First-principles data

Within r2SCAN, Au5RuLa8 (No. 82) is found to have a plasma frequency of 1.64 eV, a root-mean-square Fermi velocity of 1.61 ×10⁵ m/s, a ρ·λ of 31.8 ×10⁻¹⁶ Ω m², a lowest plasma frequency ωp of 1.56 eV, a largest principal plasma frequency of 1.68 eV and a best-axis ρλ of 30.8 ×10⁻¹⁶ Ω m².